Computed values

HSEsol predicts that the (101̄0) Co₂Pd surface (space group P6̄2m) (11.7 Å film) (remark: doubtful: the cells may be in different spin or electronic states, so their differences needn't come from the stated change) has a density of states N(E) averaged over approximately E_F ± 0.2 eV of 0.215 states/eV per atom, a spin polarization near the Fermi level of -2.01 % and a maximum local spin moment of 2.279 μ_B. GGA-PBEsol predicts that the (001) surface of AuSn (space group Pnma) (11.1 Å film) (remark: doubtful) has a density of states N(E) averaged over approximately E_F ± 0.2 eV of 0.509 states/eV per atom. r²SCAN gives the (112̄0) IrPd₅ surface (space group P6̄m2) (4.1 Å film) a density of states N(E) averaged over approximately E_F ± 0.2 eV of 1.706 states/eV per atom. HSE06 predicts that the (101̄0) GeHfRh surface (space group P6̄2m) (5.7 Å film) has a density of states N(E) averaged over approximately E_F ± 0.2 eV of 0.424 states/eV per atom.